| crystal | symmetry | theory | ΘD (elastic) [K] |
|---|---|---|---|
| trigonal In3AlPSb3 | P3m1, #156 | PBEsol | 216.0 |
| RbAgF2 | R-3m | vdW-DF2 | 120.1 |